Simulation summary

## PbSiO$_{4}$ [C222$_{1}$]
r2SCAN meta-GGA results
remark: doubtful
lattice constant a: 6.269 Å
lattice constant b: 7.270 Å

## MgAgPdAu [Pmmm]
DFT (PBEsol) results
formation energy: -0.5 eV/atom

## PbHgS2 [P3m1]
r2SCAN meta-GGA results
hole mass (harmonic mean over directions): 0.343 m_e

## Mg2AsPS6 [R3]
rVV10 results
remark: without LO-TO splitting
highest zone-center phonon frequency: 529 cm-1